r²SCAN run on orthorhombic lithium superoxide (LiO2) in Pbca finished: shear modulus of elasticity = 22.8 GPa, elastic modulus (E) = 58.4 GPa, lateral contraction ratio ν = 0.28, density = 2.25 g/cm³, bulk modulus under hydrostatic loading = 40.3 GPa, elastic anisotropy (universal index) = 2.9
r²SCAN run on tetragonal In5 Ni2 Ti1 in I4/mmm finished: shear modulus of elasticity = 44.6 GPa, elastic modulus (E) = 116 GPa, lateral contraction ratio ν = 0.30, density = 8.50 g/cm³, bulk modulus under hydrostatic loading = 94.8 GPa, elastic anisotropy (universal index) = 0.03
r²SCAN run on AgBi2NbO6 in P21/c finished: shear modulus of elasticity = 40.8 GPa, elastic modulus (E) = 104 GPa, lateral contraction ratio ν = 0.27, density = 8.06 g/cm³, bulk modulus under hydrostatic loading = 66.6 GPa, elastic anisotropy (universal index) = 1.4
r2SCAN+rVV10 run on rhombohedral ordered HgTe0.5Se0.5 in R3m finished: shear modulus of elasticity = 12.1 GPa, elastic modulus (E) = 33.5 GPa, lateral contraction ratio ν = 0.38, density = 7.92 g/cm³, bulk modulus under hydrostatic loading = 47.1 GPa, elastic anisotropy (universal index) = 1.9
r²SCAN run on cubic Ce3 O8 Th1 in Pm-3m finished: shear modulus of elasticity = 79.8 GPa, elastic modulus (E) = 210 GPa, lateral contraction ratio ν = 0.32, density = 7.87 g/cm³, bulk modulus under hydrostatic loading = 192 GPa, elastic anisotropy (universal index) = 0.82
r²SCAN run on tetragonal Ge1 Pd5 Sn1 in P4/mmm finished: shear modulus of elasticity = 61.5 GPa, elastic modulus (E) = 164 GPa, lateral contraction ratio ν = 0.33, density = 10.7 g/cm³, bulk modulus under hydrostatic loading = 164 GPa, elastic anisotropy (universal index) = 0.32
r²SCAN run on tetragonal Al4 Fe1 Mn3 in P4/mmm finished: shear modulus of elasticity = 68.2 GPa, elastic modulus (E) = 168 GPa, lateral contraction ratio ν = 0.23, density = 5.01 g/cm³, bulk modulus under hydrostatic loading = 102 GPa, elastic anisotropy (universal index) = 2.6
r2SCAN+rVV10 run on Nb2Se3S in P3m1 finished: shear modulus of elasticity = 27.9 GPa, elastic modulus (E) = 69.8 GPa, lateral contraction ratio ν = 0.25, density = 5.82 g/cm³, bulk modulus under hydrostatic loading = 35.6 GPa, elastic anisotropy (universal index) = 3.7
r²SCAN run on triclinic Cu1 Mg1 O7 P2 in P-1 finished: shear modulus of elasticity = 46.0 GPa, elastic modulus (E) = 112 GPa, lateral contraction ratio ν = 0.22, density = 3.50 g/cm³, bulk modulus under hydrostatic loading = 48.1 GPa, elastic anisotropy (universal index) = 2.8
r²SCAN run on hexagonal Ga2 Ni3 Tm1 in P6/mmm finished: shear modulus of elasticity = 70.6 GPa, elastic modulus (E) = 182 GPa, lateral contraction ratio ν = 0.29, density = 9.33 g/cm³, bulk modulus under hydrostatic loading = 143 GPa, elastic anisotropy (universal index) = 0.05
r²SCAN run on orthorhombic La1 Ni2 Zn5 in Immm finished: shear modulus of elasticity = 28.8 GPa, elastic modulus (E) = 77.8 GPa, lateral contraction ratio ν = 0.35, density = 7.45 g/cm³, bulk modulus under hydrostatic loading = 84.6 GPa, elastic anisotropy (universal index) = 0.90
r²SCAN run on orthorhombic Au1 Ba2 Zn1 in Amm2 finished: shear modulus of elasticity = 6.8 GPa, elastic modulus (E) = 18.7 GPa, lateral contraction ratio ν = 0.37, density = 6.45 g/cm³, bulk modulus under hydrostatic loading = 22.3 GPa, elastic anisotropy (universal index) = 0.95
r²SCAN run on monoclinic O12 Sc2 Se4 Zn1 in Pc finished: shear modulus of elasticity = 22.2 GPa, elastic modulus (E) = 56.3 GPa, lateral contraction ratio ν = 0.27, density = 3.81 g/cm³, bulk modulus under hydrostatic loading = 39.8 GPa, elastic anisotropy (universal index) = 0.37
r²SCAN run on trigonal Ga2 Hf1 Mg1 Pd2 in P-3m1 finished: shear modulus of elasticity = 42.6 GPa, elastic modulus (E) = 112 GPa, lateral contraction ratio ν = 0.32, density = 9.18 g/cm³, bulk modulus under hydrostatic loading = 95.5 GPa, elastic anisotropy (universal index) = 0.74
r²SCAN run on Fe7Co in Immm finished: shear modulus of elasticity = 75.0 GPa, elastic modulus (E) = 198 GPa, lateral contraction ratio ν = 0.32, density = 8.05 g/cm³, bulk modulus under hydrostatic loading = 181 GPa, elastic anisotropy (universal index) = 0.99
r2SCAN+rVV10 run on monoclinic Ca1 Te4 Y2 in P2/m finished: shear modulus of elasticity = 24.5 GPa, elastic modulus (E) = 60.2 GPa, lateral contraction ratio ν = 0.23, density = 5.06 g/cm³, bulk modulus under hydrostatic loading = 36.3 GPa, elastic anisotropy (universal index) = 0.60